HSE gives a rhodium substitutional on hafnium in monoclinic hafnium oxide (P2$_1$/c) (net spin 3 μB at charge +2 and 2 μB at charge +1) (remark: the same atoms are lower as another defect; the spin is unsure; such energies were too low in their lab check) a classical (Franck-Condon) emission energy for radiative electron capture at charge +2 of 4.23 eV.

DD-r2SCAN gives a cobalt substitutional on hafnium in HZO (Pc) (net spin 4 μB at charge -1 and 3 μB at charge -2) (remark: such values missed their lab check) a classical (Franck-Condon) emission energy for radiative electron capture at charge -1 of 2.83 eV and a vertical photoionization energy for electron emission from charge state -2 of 5.06 eV.

HSE gives N on Ge's site next to Si on Ge's site in diamond-cubic Ge (Fd-3m) (net spin 0 μB at charge +1 and 1 μB at charge 0) (remark: such energies were too low in their lab check) a classical (Franck-Condon) emission energy for radiative electron capture at charge +1 of 0.48 eV and a vertical excitation energy from the VBM to the defect level, initial charge state +1 of 0.31 eV.

r²SCAN gives a nitrogen-on-aluminum antisite defect in aluminum nitride (net spin 0 μB at charge 0 and 1 μB at charge -1, in a metastable form at charge 0) (remark: a lower electronic state was found; such energies were too low in their lab check) a classical (Franck-Condon) emission energy for radiative electron capture at charge 0 of 2.06 eV, a vertical photoionization energy for electron emission from charge state -1 of 3.89 eV, a photon energy of vertical emission on hole capture at charge -1, if radiative of 1.02 eV and a vertical excitation energy from the VBM to the defect level, initial charge state 0 of 2.85 eV.

HSE gives the carbon vacancy in 4H-silicon carbide (P6$_3$mc) (on the quasi-cubic site of C, net spin 0 μB at charge +2 and 1 μB at charge +1) (remark: such energies were too low in their lab check) a classical (Franck-Condon) emission energy for radiative electron capture at charge +2 of 0.93 eV, a vertical photoionization energy for electron emission from charge state +1 of 2.10 eV, a photon energy of vertical emission on hole capture at charge +1, if radiative of 1.04 eV and a vertical excitation energy from the VBM to the defect level, initial charge state +2 of 2.21 eV.

HSE gives a defect pair of a substitutional gold atom and a substitutional indium atom in silicon (net spin 2 μB at charge 0 and 1 μB at charge -1) (remark: the spin is unsure; such energies were too low in their lab check) a classical (Franck-Condon) emission energy for radiative electron capture at charge 0 of 0.36 eV, a vertical photoionization energy for electron emission from charge state -1 of 0.63 eV, a photon energy of vertical emission on hole capture at charge -1, if radiative of 0.51 eV and a vertical excitation energy from the VBM to the defect level, initial charge state 0 of 0.78 eV.

DD-r2SCAN predicts that Pt on Ga's site in β-Ga2O3 (C2/m) (on the Ga site with 6 O neighbours at a mean 2.00 Å, net spin 0 μB at charge +1 and 1 μB at charge 0) (remark: the host also self-traps holes; such values missed their lab check) has a photon energy of vertical emission on hole capture at charge 0, if radiative of 2.39 eV.

HSE gives interstitial platinum in β-silicon nitride (net spin 1 μB at charge -1 and 0 μB at charge -2) (remark: one charge is never the lowest (negative U); such energies were too low in their lab check) a classical (Franck-Condon) emission energy for radiative electron capture at charge -1 of 0.81 eV, a vertical photoionization energy for electron emission from charge state -2 of 2.60 eV, a photon energy of vertical emission on hole capture at charge -2, if radiative of 3.16 eV and a vertical excitation energy from the VBM to the defect level, initial charge state -1 of 4.95 eV.

HISS gives a phosphorus substitutional on oxygen in magnesium oxide (net spin 1 μB at charge 0 and 0 μB at charge -1) (remark: such values missed their lab check) a classical (Franck-Condon) emission energy for radiative electron capture at charge 0 of 2.87 eV, a vertical photoionization energy for electron emission from charge state -1 of 5.16 eV, a photon energy of vertical emission on hole capture at charge -1, if radiative of 2.65 eV and a vertical excitation energy from the VBM to the defect level, initial charge state 0 of 4.94 eV.

DD-r2SCAN predicts that a chromium substitutional on zirconium in m-zirconia (net spin 0 μB at charge +2 and 1 μB at charge +1) (remark: the same atoms are lower as another defect; the spin is unsure; a lower electronic state was found; such values missed their lab check) has a classical (Franck-Condon) emission energy for radiative electron capture at charge +2 of 4.10 eV.

r²SCAN gives a substitutional nickel atom in cubic diamond (carbon) (net spin 2 μB at charge 0 and 3 μB at charge -1) (remark: the spin is unsure; such energies were too low in their lab check) a classical (Franck-Condon) emission energy for radiative electron capture at charge 0 of 1.93 eV, a vertical photoionization energy for electron emission from charge state -1 of 2.27 eV, a photon energy of vertical emission on hole capture at charge -1, if radiative of 2.09 eV and a vertical excitation energy from the VBM to the defect level, initial charge state 0 of 2.43 eV.

DD-r2SCAN gives the oxygen vacancy in sinoite (disilicon dinitride oxide) (net spin 0 μB at charge +2 and 1 μB at charge +1) (remark: one charge is never the lowest (negative U); such values missed their lab check) a classical (Franck-Condon) emission energy for radiative electron capture at charge +2 of 3.19 eV, a vertical photoionization energy for electron emission from charge state +1 of 7.60 eV, a photon energy of vertical emission on hole capture at charge +1, if radiative of 0.45 eV and a vertical excitation energy from the VBM to the defect level, initial charge state +2 of 4.86 eV.

r²SCAN gives an iridium substitutional on aluminum in α-alumina (net spin 3 μB at charge +3 and 2 μB at charge +2) (remark: one charge would lose its carrier to a band; such energies were too low in their lab check) a classical (Franck-Condon) emission energy for radiative electron capture at charge +3 of 6.51 eV and a vertical excitation energy from the VBM to the defect level, initial charge state +3 of 0.64 eV.

r²SCAN gives a defect pair of a tin substitutional on gallium and the oxygen vacancy in IGZO (P2/m) (with its cations ordered, on the O site with 2 Ga + 2 Zn neighbours at a mean 1.99 Å, net spin 0 μB at charge +3 and 1 μB at charge +2, in a metastable form at charge +3) (remark: one charge is never the lowest (negative U); the pair isn't bound at some charges; one charge would lose its carrier to a band; such energies were too low in their lab check) a classical (Franck-Condon) emission energy for radiative electron capture at charge +3 of 0.56 eV and a vertical excitation energy from the VBM to the defect level, initial charge state +3 of 1.23 eV.

DD-r2SCAN gives Cr on Si's site in α-quartz SiO2 (P3221) (net spin 2 μB at charge 0 and 3 μB at charge -1) (remark: such values missed their lab check) a classical (Franck-Condon) emission energy for radiative electron capture at charge 0 of 3.08 eV, a vertical photoionization energy for electron emission from charge state -1 of 6.69 eV, a photon energy of vertical emission on hole capture at charge -1, if radiative of 3.89 eV and a vertical excitation energy from the VBM to the defect level, initial charge state 0 of 7.50 eV.

HSE predicts that a manganese substitutional on gallium in gallium arsenide (net spin 4 μB at charge 0 and 5 μB at charge -1) (remark: depends on the cell's size; such energies were too low in their lab check) has a classical (Franck-Condon) emission energy for radiative electron capture at charge 0 of 1.18 eV, a vertical photoionization energy for electron emission from charge state -1 of 1.26 eV, a photon energy of vertical emission on hole capture at charge -1, if radiative of 0.09 eV and a vertical excitation energy from the VBM to the defect level, initial charge state 0 of 0.17 eV.